Crystal, Symmetry, System, measured, Method, Result
HgMgSe2, P3m1, -, -, DFT-PBE, density 5.514 g/cm³; mean distance to the nearest neighbour 2.635 Å; lattice constant a 4.348 Å; lattice constant c 7.040 Å; mean distance from the Mg site to its 4 nearest neighbours 2.616 Å
perovskite KMgF3, -, +3% uniaxial strain along [110], "unstrained KMgF3 (perovskite, Pm-3m): density = 3.15 g/cm³", DFT-PBEsol, density 3.110 g/cm³; mean distance to the nearest neighbour 2.158 Å; shortest distance from K to its first shell of neighbours 2.797 Å; longest distance from K to its first shell of neighbours 2.902 Å; mean transverse strain -0.674 %
HfZr2Se6, Immm, -, -, DFT-PBEsol, density 6.838 g/cm³; mean distance to the nearest neighbour 2.741 Å; lattice constant a 4.916 Å; lattice constant b 6.613 Å; lattice constant c 12.47 Å; mean distance from the Se site to its 4 nearest neighbours 2.816 Å
CuSn3, Pm-3m, -, -, DFT-PBEsol, density 7.723 g/cm³; mean distance to the nearest neighbour 3.172 Å; lattice constant a 4.485 Å; shortest distance from Sn to another atom 3.172 Å
Pb2SnSeTe2, P-3m1, -, -, DFT-PBE, density 7.329 g/cm³; mean distance to the nearest neighbour 3.163 Å; lattice constant a 4.525 Å; lattice constant c 11.08 Å; mean distance from the Sn site to its 6 nearest neighbours 3.198 Å
PdNiSi4, R-3m, -, -, DFT-PBEsol, density 5.305 g/cm³; mean distance to the nearest neighbour 2.364 Å; lattice constant a 3.936 Å; lattice constant c 19.42 Å; mean distance from the Pd site to its 8 nearest neighbours 2.464 Å
Ca2SnS4, Ama2, -, "Ca2SnS4 (orthorhombic, Pnma): density = 2.9256 g/cm³ (calculated from X-ray cell)", DFT-PBE, density 3.099 g/cm³; mean distance to the nearest neighbour 2.532 Å; lattice constant a 9.796 Å; lattice constant b 10.20 Å; lattice constant c 7.016 Å; mean distance from the Ca site to its first shell of neighbours 2.915 Å
InAlSb2, F-43m, -, -, DFT-PBEsol, density 5.049 g/cm³; mean distance to the nearest neighbour 2.709 Å; lattice constant a 12.66 Å; mean distance from the Sb site to its 4 nearest neighbours 2.742 Å